{"formula": "TlCu2VO4", "sg": "P4_2/nmc", "xc": "r²SCAN", "average volume per atom [A^3/atom]": 17.0}
{"formula": "Mg3Ag", "sg": "P6_3/mmc", "xc": "r²SCAN", "calculated density [g/cm³]": 3.79, "decomposition energy ΔEd (compound minus competing phases) [meV/atom]": 19, "cohesion energy [eV/atom]": 2.11, "electronic density of states at the Fermi level N(EF) [per eV per atom]": 0.29}
{"formula": "Cu2ZnSnS4", "sg": "Pm", "xc": "r²SCAN", "magnetic moment [μB per atom]": 0.00}
{"formula": "Ca(BF4)F", "sg": "I-4m2", "xc": "HSE", "calculated minimum direct energy gap [eV]": 9.10, "calculated density [g/cm³]": 2.33}
{"formula": "Cs2CrCl4", "sg": "Cmce", "xc": "r²SCAN+U", "average volume per atom [A^3/atom]": 32.5}
{"formula": "AgSbP2", "sg": "I-42d", "xc": "HSE", "calculated bandgap [eV]": 0.29}
{"formula": "Ti3FeCo2", "sg": "P-3m1", "xc": "r²SCAN", "modulus of rigidity (G) [GPa]": 90, "tensile modulus [GPa]": 226}
{"formula": "Mn3Au11", "sg": "C2/m", "xc": "r²SCAN", "maximum local magnetic moment [Bohr magnetons]": 4.30, "μ0M [T]": 0.00, "magnitude of the spin polarization at the Fermi level [%]": 0.0, "energy of the lowest non-ferromagnetic order relative to the ferromagnetic state [meV per magnetic atom]": -8}
{"formula": "CsHgCl3", "sg": "C2/c", "xc": "r²SCAN+rVV10", "formation energy from the elements [eV/atom]": -1.49}
{"formula": "CaMn2Ga2", "sg": "C2/m", "xc": "r²SCAN", "average volume per atom [A^3/atom]": 19.2}
{"formula": "Rb2PbMgBr6", "sg": "C2/m", "case": "gap: HSE06, wavelength: 589, thickness: 500", "xc": "r²SCAN with independent particles and HSE06's gap", "ion-clamped dielectric constant within the independent-particle approximation (IPA)": 3.63}
{"formula": "Zr3InN", "sg": "Pm-3m", "xc": "GGA-PBE", "average volume per atom [A^3/atom]": 18.4}
{"formula": "NaBF4", "sg": "I4_1/amd", "xc": "GGA-PBE", "formation energy from the elements [eV/atom]": -2.94, "experiment": "NaBF4 (Cmcm): formation enthalpy -1843.5 kJ/mol, or -3.1844 eV/atom (298 K)"}
{"formula": "NiFe2O4", "sg": "Pmma", "xc": "r²SCAN", "magnetic moment [μB per atom]": 0.00, "experiment": "NiFe2O4 (inverse spinel, Fd-3m): saturation moment per atom 0.329 μB (extrapolated to 0 K)"}
{"formula": "LaWMo3N5", "sg": "P4mm", "xc": "r²SCAN", "calculated density [g/cm³]": 9.10, "cohesion energy [eV/atom]": 6.09, "electronic density of states at the Fermi level N(EF) [per eV per atom]": 0.27}
{"formula": "K2PdO2", "sg": "Immm", "xc": "HSE", "calculated minimum direct energy gap [eV]": 3.51}